At the r2SCAN+rVV10 level, the etch step (*O)2Si(OH)2 + H2O(g) → (*O)Si(OH)3 + *OH (H2O breaking the Si-O back bond, with a neighbouring group of the surface as the proton's relay; once the site has reacted with 1 H2O) on amorphous SiO$_{2}$ with 1.4 × 10¹⁴ free OH groups/cm² (at the Si that starts bonded to O at 1.61, O at 1.62, O at 1.63 and O at 1.63 Å, whose 1.63 Å bond breaks, 1.45 nm² cell) (remark: this method missed its lab check on barriers; one patch of a glass that a learned potential made; one site of one small amorphous model; the surface is metastable, as it has a lower form) shows an E$_{a}$ (from the adsorbed state) of 2.54 eV, a transition-state energy minus the sum of the isolated reactant energies of 1.91 eV and a back-reaction barrier of 2.14 eV.